DFT results

At the LDA level, polar orthorhombic (Pca21) Hf0.5Zr0.5O2 with La on 12.5% of the cation sites, Ce on 6.25% of the cation sites and compensating vacancies on 3.12% of the O sites (stress-free, one quasi-random Hf13Zr13La4Ce2O62 cell, single domain, axis 1 the long one and 3 along the polarization as counted from fluorite) (remark: not checked against measurements; the polar phase is strongly distorted) shows a piezoelectric constant e33 of -0.65 C/m², a piezoelectric constant e31 of -0.24 C/m², a piezoelectric constant e32 of -0.57 C/m², a piezoelectric constant e15 of 0.19 C/m² and a piezoelectric constant e24 of 0.51 C/m².
According to GGA-PBEsol, polar o-ZrO2 with 6.25% of the cations replaced by In and 1.56% of the O sites left vacant as compensation ((111) thin film under +2% epitaxial strain, equal biaxial, one Zr30In2O63 SQS supercell, single-domain, Cartesian 1 along the longest lattice vector of the polar cell, 3 along +P with fluorite as the zero of polarization) (remark: not checked against measurements) has a piezoelectric constant e33 of -1.35 C/m², a piezoelectric constant e31 of -2.19 C/m², a piezoelectric constant e32 of -1.85 C/m², a piezoelectric constant e15 of -0.31 C/m² and a piezoelectric constant e24 of 0.73 C/m².
According to r²SCAN, polar o-HfO2 with 18.8% of the cations replaced by Dy and 4.69% of the O sites left vacant as compensation (no applied stress, random alloy modelled by one Hf26Dy6O61 SQS, single-domain, axis convention: 1 the longest axis, 3 parallel to P on the fluorite-referenced branch) (remark: not checked against measurements; the polar phase is strongly distorted) has a piezoelectric constant e33 of -0.22 C/m², a piezoelectric constant e31 of 0.06 C/m², a piezoelectric constant e32 of -0.25 C/m², a piezoelectric constant e15 of 0.21 C/m² and a piezoelectric constant e24 of 0.64 C/m².
At the LDA level, wurtzite AlN with Ca on 25% of the cation sites and Si on 25% of the cation sites (stress-free, one quasi-random Al24Ca12Si12N48 cell, single domain) (remark: not checked against measurements; functionals disagree widely) shows a piezoelectric constant e33 of 1.44 C/m².
At the LDA level, wurtzite AlN with Mg on 8.33% of the cation sites and Hf on 8.33% of the cation sites ((0001) film at +1% biaxial strain, one quasi-random Al40Mg4Hf4N48 cell, single domain) (remark: not checked against measurements) shows a piezoelectric constant e33 of 2.35 C/m², a piezoelectric constant e31 of -0.69 C/m², a piezoelectric constant e15 of -0.28 C/m² and a piezoelectric constant e31,f of a clamped film of -1.78 C/m².
According to r2SCAN+rVV10, wurtzite-type AlN with magnesium substituted on 8.33% and silicon on 8.33% of the cation sites ((0001) growth plane, -1% biaxial strain, one quasi-random Al40Mg4Si4N48 simulation cell, free of domain walls) (remark: not checked against measurements) has a piezoelectric constant e33 of 1.31 C/m², a piezoelectric constant e31 of -0.65 C/m², a piezoelectric constant e15 of -0.39 C/m² and a piezoelectric constant e31,f of a clamped film of -1.01 C/m².
According to HSE06, wurtzite AlN with Zn on 16.7% of the cation sites and V on 8.33% of the cation sites (stress-free, one quasi-random Al36Zn8V4N48 cell, single domain) (remark: not checked against measurements) has a piezoelectric constant e33 of 1.34 C/m², a piezoelectric constant e31 of -0.44 C/m², a piezoelectric constant e15 of -0.22 C/m² and a piezoelectric constant e31,f of a clamped film of -0.88 C/m².
At the GGA-PBEsol level, wurtzite AlN with Zn on 8.33% of the cation sites and Hf on 8.33% of the cation sites ((0001) film at +2% biaxial strain, one quasi-random Al40Zn4Hf4N48 cell, single domain) (remark: not checked against measurements) shows a piezoelectric constant e33 of 2.37 C/m², a piezoelectric constant e31 of -0.59 C/m², a piezoelectric constant e15 of -0.20 C/m² and a piezoelectric constant e31,f of a clamped film of -1.68 C/m².
At the HSE06 level, wurtzite-type AlN with strontium substituted on 8.33% and zirconium on 8.33% of the cation sites (zero pressure, one Al40Sr4Zr4N48 SQS, single-domain state) (remark: not checked against measurements) shows a piezoelectric constant e33 of 1.49 C/m², a piezoelectric constant e31 of -0.58 C/m², a piezoelectric constant e15 of -0.38 C/m² and a piezoelectric constant e31,f of a clamped film of -1.15 C/m².
At the GGA-PBEsol level, polar o-ZrO2 with 12.5% of the cations replaced by La and 3.12% of the O sites left vacant as compensation ((001) thin film under 0% epitaxial strain, equal biaxial, one Zr28La4O62 SQS supercell, single-domain, Cartesian 1 along the longest lattice vector of the polar cell, 3 along +P with fluorite as the zero of polarization) (remark: not checked against measurements; the polar phase is strongly distorted) shows a piezoelectric constant e33 of -0.15 C/m², a piezoelectric constant e31 of 0.07 C/m², a piezoelectric constant e32 of -0.62 C/m², a piezoelectric constant e15 of 0.20 C/m² and a piezoelectric constant e24 of 0.90 C/m².
At the r²SCAN level, polar orthorhombic (Pca21) HfO2 with Sc on 12.5% of the cation sites and Ta on 12.5% of the cation sites (no applied stress, random alloy modelled by one Hf24Sc4Ta4O64 SQS, single-domain, axis convention: 1 the longest axis, 3 parallel to P on the fluorite-referenced branch) (remark: not checked against measurements) shows a piezoelectric constant e33 of -1.31 C/m², a piezoelectric constant e31 of -2.23 C/m², a piezoelectric constant e32 of -1.59 C/m², a piezoelectric constant e15 of -0.39 C/m² and a piezoelectric constant e24 of 0.62 C/m².
At the r2SCAN+rVV10 level, polar o-ZrO2 with 6.25% of the cations replaced by Sc and 1.56% of the O sites left vacant as compensation ((111) thin film under -3% epitaxial strain, equal biaxial, one Zr30Sc2O63 SQS supercell, single-domain, Cartesian 1 along the longest lattice vector of the polar cell, 3 along +P with fluorite as the zero of polarization) (remark: not checked against measurements) shows a piezoelectric constant e33 of -2.47 C/m², a piezoelectric constant e31 of -0.61 C/m², a piezoelectric constant e32 of -2.20 C/m², a piezoelectric constant e15 of -0.04 C/m² and a piezoelectric constant e24 of 0.80 C/m².
According to r2SCAN+rVV10, wurtzite-type AlN with magnesium substituted on 16.7% and hafnium on 16.7% of the cation sites ((0001) growth plane, +3% biaxial strain, one quasi-random Al32Mg8Hf8N48 simulation cell, free of domain walls) (remark: not checked against measurements) has a piezoelectric constant e33 of 3.51 C/m², a piezoelectric constant e31 of -0.62 C/m², a piezoelectric constant e15 of -0.09 C/m² and a piezoelectric constant e31,f of a clamped film of -3.44 C/m².
At the LDA level, polar o-Hf0.5Zr0.5O2 with 3.12% of the cations replaced by Mg and 1.56% of the O sites left vacant as compensation ((111) thin film under 0% epitaxial strain, equal biaxial, one Zr16Hf15MgO63 SQS supercell, single-domain, Cartesian 1 along the longest lattice vector of the polar cell, 3 along +P with fluorite as the zero of polarization) (remark: not checked against measurements) shows a piezoelectric constant e33 of -1.46 C/m², a piezoelectric constant e31 of -1.02 C/m², a piezoelectric constant e32 of -1.45 C/m², a piezoelectric constant e15 of -0.15 C/m² and a piezoelectric constant e24 of 0.74 C/m².
According to GGA-PBEsol, o-HfO2 (Pca2₁, polar) ((111) layer strained biaxially by +2%, no domain walls, long axis as 1 and polarization direction as 3, fluorite taken as the nonpolar reference) (remark: not checked against measurements) has a piezoelectric constant e33 of -1.36 C/m², a piezoelectric constant e31 of -2.40 C/m², a piezoelectric constant e32 of -1.60 C/m², a piezoelectric constant e15 of -0.42 C/m² and a piezoelectric constant e24 of 0.68 C/m².
According to GGA-PBEsol, polar o-Hf0.5Zr0.5O2 with 6.25% of the cations replaced by Ba and 3.12% of the O sites left vacant as compensation ((111) thin film under +2% epitaxial strain, equal biaxial, one Hf15Zr15Ba2O62 SQS supercell, single-domain, Cartesian 1 along the longest lattice vector of the polar cell, 3 along +P with fluorite as the zero of polarization) (remark: not checked against measurements; the polar phase is strongly distorted; functionals disagree widely) has a piezoelectric constant e33 of -2.01 C/m².
According to LDA, polar orthorhombic Hf0.5Zr0.5O2 with Ce substituting for 6.25% of the cations ((001) thin film under +2% epitaxial strain, equal biaxial, one Hf15Zr15Ce2O64 SQS supercell, single-domain, Cartesian 1 along the longest lattice vector of the polar cell, 3 along +P with fluorite as the zero of polarization) (remark: not checked against measurements) has a piezoelectric constant e33 of -2.25 C/m², a piezoelectric constant e31 of -2.17 C/m², a piezoelectric constant e32 of -1.76 C/m², a piezoelectric constant e15 of -0.38 C/m² and a piezoelectric constant e24 of 0.58 C/m².
According to LDA, wurtzite-type GaN with zinc substituted on 16.7% and titanium on 16.7% of the cation sites ((0001) growth plane, -2% biaxial strain, one quasi-random Ga32Zn8Ti8N48 simulation cell, free of domain walls) (remark: not checked against measurements) has a piezoelectric constant e33 of 0.65 C/m², a piezoelectric constant e31 of -0.63 C/m², a piezoelectric constant e15 of -0.34 C/m² and a piezoelectric constant e31,f of a clamped film of -0.85 C/m².
At the LDA level, polar orthorhombic (Pca21) ZrO2 with La on 6.25% of the cation sites and Nb on 6.25% of the cation sites ((001) film at +2% biaxial strain, one quasi-random Zr28La2Nb2O64 cell, single domain, axis 1 the long one and 3 along the polarization as counted from fluorite) (remark: not checked against measurements) shows a piezoelectric constant e33 of -2.57 C/m², a piezoelectric constant e31 of -2.68 C/m², a piezoelectric constant e32 of -2.07 C/m², a piezoelectric constant e15 of -0.49 C/m² and a piezoelectric constant e24 of 0.67 C/m².
At the HSE06 level, wurtzite-type GaN with zinc substituted on 8.33% and germanium on 8.33% of the cation sites (zero pressure, one Ga40Zn4Ge4N48 SQS, single-domain state) (remark: not checked against measurements) shows a piezoelectric constant e33 of 0.72 C/m², a piezoelectric constant e31 of -0.41 C/m², a piezoelectric constant e15 of -0.28 C/m² and a piezoelectric constant e31,f of a clamped film of -0.59 C/m².
At the GGA-PBEsol level, wurtzite ZnO with Mg on 50% of the cation sites ((0001) film at -1% biaxial strain, one quasi-random Zn24Mg24O48 cell, single domain) (remark: not checked against measurements) shows a piezoelectric constant e33 of 1.31 C/m², a piezoelectric constant e31 of -0.68 C/m², a piezoelectric constant e15 of -0.50 C/m² and a piezoelectric constant e31,f of a clamped film of -1.35 C/m².
According to LDA, the wurtzite polymorph of Zn0.67Mg0.33O missing 2.08% of its lattice oxygen with the resulting vacancies uncompensated (zero pressure, one Zn32Mg16O47 SQS, single-domain state) (remark: not checked against measurements) has a piezoelectric constant e33 of 1.41 C/m², a piezoelectric constant e31 of -0.64 C/m², a piezoelectric constant e15 of -0.46 C/m² and a piezoelectric constant e31,f of a clamped film of -1.41 C/m².
According to GGA-PBEsol, polar o-Hf0.5Zr0.5O2 with 18.8% of the cations replaced by Sm and 4.69% of the O sites left vacant as compensation (no applied stress, random alloy modelled by one Hf13Zr13Sm6O61 SQS, single-domain, axis convention: 1 the longest axis, 3 parallel to P on the fluorite-referenced branch) (remark: not checked against measurements; the polar phase is strongly distorted; a more distorted form of the stress-free polar phase is lower) has a piezoelectric constant e33 of -0.57 C/m², a piezoelectric constant e31 of 0.44 C/m², a piezoelectric constant e32 of -0.39 C/m², a piezoelectric constant e15 of 0.10 C/m² and a piezoelectric constant e24 of 0.68 C/m².
According to r2SCAN+rVV10, Si-doped wurtzite AlN with Si on 12.5% of cation sites and charge-compensating vacancies on 4.17% of cation sites (zero pressure, one Al40Si6N48 SQS, single-domain state) (remark: not checked against measurements) has a piezoelectric constant e33 of 1.50 C/m², a piezoelectric constant e31 of -0.54 C/m², a piezoelectric constant e15 of -0.31 C/m² and a piezoelectric constant e31,f of a clamped film of -0.96 C/m².